Q: What does PET-OMAD-S (machine-learned potential) give for monoclinic Sc2PdSi2 (C2/m, #12) (uniaxial strain ε = -1.2% along [001])?
A: The cell volume per atom is 16.8 A^3/atom.

Q: What does DFT (LDA) give for HfSn3SSe7 (P3m1)?
A: The electron band mass is 0.47 m_e.

Q: What does DFT-r2SCAN give for monoclinic PtNiGe2 (Pm, #6) (ε_biax = +1.2% in the (100) plane)?
A: The a-axis length is 5.933 Å, the b-axis length is 3.624 Å, the cell parameter along the c axis is 11.22 Å, the ρ_calc is 10.98 g/cm3, the average nearest-neighbour interatomic distance is 2.411 Å and the minimum first-shell distance around Ge is 2.368 Å.

Task: estimate the rev-vdW-DF2 result for trigonal ordered SnPbSe0.5Te1.5 (P3m1, #156).
Answer: ρ_calc 5.825 g/cm3, average nearest-neighbour interatomic distance 2.931 Å, a-axis length 4.171 Å, cell parameter along the c axis 21.07 Å and mean distance between the lead site and the 3 closest atoms 2.914 Å